Computed values

KCe2AgSe4 [Cmcm]
functional: r2SCAN+rVV10
nearest neighbours (Ag–Se): 2.62 Å
nearest neighbours (Ce–Se): 2.97 Å
nearest neighbours (K–Se): 3.25 Å

C6H3Li2N3O7 [P21]
functional: r2SCAN+rVV10
formation energy: -0.74 eV/atom

V-Fe-Ni compound VFe2Ni [P4/mmm]
functional: DFT (r2SCAN)
resistivity times mean free path along worst axis: 12.7 ×10⁻¹⁶ Ω m²
spin polarisation of current: -48 %

lithium copper uranium sulfide (Li2CuUS4) [P2/m]
functional: DFT (r2SCAN)
computed whole band gap of the insulating spin: 1.15 eV